{"formula": "gas-phase reaction In(OEt)3 → In(OH)(OEt)2 + C2H4", "xc": "r2SCAN-D4//PBE0-D3(BJ)", "remark": "not checked against measurements", "Δ‡H at 298 K (one step) [kJ/mol]": 227.0}
{"formula": "gas-phase reaction Ge(NEtMe)4 → GeH(NEtMe)3 + MeN=CHMe", "xc": "r2SCAN-D4//PBE0-D3(BJ)", "remark": "not checked against measurements", "Δ‡H at 298 K (one step) [kJ/mol]": 265.8}
{"formula": "gas-phase reaction Ge(dmap)2 + H2O → Ge(OH)(dmap) + Hdmap", "case": "dmap: 1-dimethylamino-2-propoxo", "xc": "ωB97M(2)//PBE0-D3(BJ)", "remark": "not checked against measurements; the barrier from the reactants' complex may be much higher", "ΔH‡ (298 K), one step, relative to separated reactants [kJ/mol]": 61.2}
{"formula": "gas-phase reaction Ru(iPr-amd)2(CO)2 + NH3 → Ru(NH2)(iPr-amd)(CO)2 + HiPr-amd", "case": "iPr-amd: N,N'-diisopropylacetamidinato", "xc": "ωB97M-V//PBE0-D3(BJ)", "remark": "not checked against measurements; the saddle lies below the separated products; the barrier from the reactants' complex may be much higher", "ΔH‡ (298 K), one step, relative to separated reactants [kJ/mol]": 21.1, "single-step activation free energy from separated reactants at 298 K and 1 bar [kJ/mol]": 72, "single-step activation free energy from separated reactants at 500 K and 1 bar [kJ/mol]": 105, "single-step activation free energy from separated reactants at 700 K and 1 bar [kJ/mol]": 137}
{"formula": "gas-phase reaction ZrCp2Cl2 + NH3 → ZrCpCl2(NH2) + CpH", "xc": "CCSD(T)//PBE0-D3(BJ)", "remark": "not checked against measurements; the barrier from the reactants' complex may be much higher", "ΔH‡ (298 K), one step, relative to separated reactants [kJ/mol]": 145.9}
{"formula": "the gas-phase reaction SnEt4 → SnHEt3 + C2H4", "xc": "CCSD(T)//PBE0-D3(BJ)", "remark": "not checked against measurements", "Δ‡H at 298 K (one step) [kJ/mol]": 319.1}
{"formula": "gas-phase reaction Sn(iBu)Cl3 → SnHCl3 + Me2C=CH2", "xc": "ωB97M(2)//PBE0-D3(BJ)", "remark": "not checked against measurements", "Δ‡H at 298 K (one step) [kJ/mol]": 266.5}
{"formula": "the gas-phase reaction cyclo[CH2CH2CH2CH2CH2CH2] → cyclo[CH2CH2CH2CH2CHCH] + H2", "xc": "r2SCAN-D4//ωB97M-V", "remark": "the same calculation in ωB97M-V missed its lab check on main-group barriers", "one-step enthalpy of activation, 298 K [kJ/mol]": 480.6}
{"formula": "the gas-phase silylation Al(CH3)2Cl + SiHCl3 → Al(SiCl3)(CH3)Cl + CH4", "xc": "PW6B95-D3(BJ)//ωB97X-D3(BJ)", "remark": "not checked against measurements", "298 K activation enthalpy for the singlet channel measured from the separated-reactant asymptote [kJ/mol]": 127.0}
{"formula": "gas-phase reaction Ti(CH3CH(CH3)O)4 → TiH(CH3CH(CH3)O)3 + CH3C(CH3)O", "xc": "optB88-vdW//PBE0-D3(BJ)", "remark": "the same calculation in ωB97M-V missed its lab check on main-group barriers; the saddle lies below the separated products", "one-step enthalpy of activation, 298 K [kJ/mol]": 179.6}
{"formula": "AlCl₃ + CH₃ → AlCl₂ + CH₃Cl (abstraction, gas phase)", "xc": "r2SCAN-D4//ωB97X-D3(BJ)", "remark": "the same calculation in ωB97M-V missed its lab check on activation energies; the saddle lies below the separated products", "enthalpy barrier at 298 K with respect to the free reactants on the doublet potential energy surface [kJ/mol]": 101.1}
{"formula": "BCl₃ + Si₂H₆ → BHCl₂ + SiH₃SiH₂Cl (gas-phase ligand exchange)", "xc": "CCSD(T)//ωB97X-D3(BJ)", "remark": "not checked against measurements", "298 K activation enthalpy for the singlet channel measured from the separated-reactant asymptote [kJ/mol]": 101.8}
{"formula": "the gas-phase reaction TeBr2 + H2O → TeBr(OH) + HBr", "xc": "r2SCAN-D4//PBE0-D3(BJ)", "remark": "not checked against measurements; the saddle lies below the separated products; the barrier from the reactants' complex may be much higher", "ΔH‡ (298 K), one step, relative to separated reactants [kJ/mol]": 52.3}
{"formula": "gas-phase reaction Ir(allyl)(chd) + NH3 → Ir(NH2)(chd) + propene", "case": "chd: 1,3-cyclohexadiene", "xc": "PBE0-D3(BJ)", "remark": "not checked against measurements; the barrier from the reactants' complex may be much higher", "ΔH‡ (298 K), one step, relative to separated reactants [kJ/mol]": 53.6, "ΔS^‡ of the elementary step at 298 K and 1 bar, vs. separated reactants [J/(mol K)]": -154}
{"formula": "In(CH₃)₃ + SiH₂I₂ → In(CH₃)₂I + SiH₂ICH₃ (gas-phase ligand exchange)", "xc": "PW6B95-D3(BJ)//ωB97X-D3(BJ)", "remark": "not checked against measurements", "298 K activation enthalpy for the singlet channel measured from the separated-reactant asymptote [kJ/mol]": 56.9}
{"formula": "gas-phase reaction AlH2(CH3O) → AlH3 + HCHO", "xc": "rev-vdW-DF2//PBE0-D3(BJ)", "remark": "the same calculation in ωB97M-V missed its lab check on main-group barriers; the saddle lies below the separated products", "one-step enthalpy of activation, 298 K [kJ/mol]": 170.1}
{"formula": "the gas-phase reaction Al(MeCp)I2 → AlHI2 + cyclo[C(CH2)CHCHCHCH]", "xc": "CCSD(T)//PBE0-D3(BJ)", "remark": "the same calculation in ωB97M-V missed its lab check on main-group barriers; a bond opens before this saddle, over an unknown barrier", "one-step enthalpy of activation, 298 K [kJ/mol]": 205.5}
{"formula": "gas-phase reaction MoOCl4 + Si(NH2)(OSiH3)3 → Mo(NHSi(OSiH3)3)(OH)Cl4", "case": "second reactant: a molecular model of an amino group on oxide; surface modeled: silicon oxynitride", "xc": "ωB97M-V//ωB97X-D3(BJ) (ωB97X-V for some structures)", "remark": "not checked against measurements", "298 K activation enthalpy for the singlet channel measured from the separated-reactant asymptote [kJ/mol]": 142.4}
{"formula": "gas-phase reaction SiH3Cl → SiH2 + HCl", "xc": "r2SCAN-D4//ωB97M-V", "remark": "not checked against measurements; the saddle lies below the separated products", "Δ‡H at 298 K (one step) [kJ/mol]": 289.6}
{"formula": "MoO₂F₂ + CO → MoOF₂ + CO₂ (O transfer, gas phase)", "xc": "PW6B95-D3(BJ)//ωB97X-D3(BJ)", "remark": "the same calculation in ωB97M-V missed its lab check on activation energies", "ΔH‡ (298 K, triplet path, vs. separated reactants) [kJ/mol]": 275.6}
{"formula": "gas-phase addition of CH₃OH to MoO₂Cl₂ to form MoO(CH₃O)(OH)Cl₂", "xc": "PW6B95-D3(BJ)//ωB97X-D3(BJ)", "remark": "not checked against measurements", "298 K activation enthalpy for the singlet channel measured from the separated-reactant asymptote [kJ/mol]": 62.3}
{"formula": "gas-phase addition of SiH₂Cl₂ to RuO₄ to form RuO₃(SiH₂ClO)Cl", "xc": "PBE0-D3(BJ)//ωB97X-D3(BJ)", "remark": "not checked against measurements", "298 K activation enthalpy for the singlet channel measured from the separated-reactant asymptote [kJ/mol]": 108.0}
{"formula": "the gas-phase reaction ZnH2 + H2O → ZnH(OH) + H2", "xc": "ωB97M-V//PBE0-D3(BJ)", "remark": "not checked against measurements; the barrier from the reactants' complex may be much higher", "ΔH‡ (298 K), one step, relative to separated reactants [kJ/mol]": 70.6, "single-step activation free energy from separated reactants at 298 K and 1 bar [kJ/mol]": 105, "single-step activation free energy from separated reactants at 500 K and 1 bar [kJ/mol]": 128, "single-step activation free energy from separated reactants at 700 K and 1 bar [kJ/mol]": 151}
{"formula": "gas-phase reaction ZrEt(OMe)3 → ZrH(OMe)3 + C2H4", "xc": "ωB97M(2)//PBE0-D3(BJ)", "remark": "not checked against measurements", "Δ‡H at 298 K (one step) [kJ/mol]": 139.0}